First-principles data

PdPt<sub>2</sub>Al<sub>4</sub> (C2/m) | SevenNet-0 (machine-learned potential) | lowest optical phonon at the zone centre (negative if imaginary) 57.42 cm⁻¹
Ca2PtO4 (Cmmm) | MACE-MPA-0 (machine-learned potential) | lowest optical phonon at the zone centre (negative if imaginary) 115.5 cm⁻¹